Formula	Symmetry	System	Functional	Nearest-neighbor distance of He at the dislocation core [Å]	Löwdin Q(He), core site [e]	Distance from the dislocation core center to the most stable site [Å]	Excess Voronoi cell volume at its preferred segregation site in the solute-free core [%]
Pt	Fm-3m	He interstitial at the (1/2)⟨110⟩ dislocation of 60° character, slip vector 1/2⟨110⟩ on (111), line sense along ⟨110⟩, one defect per 8.3 Å of dislocation length	PBEsol	2.05	0.05	2.5	4.7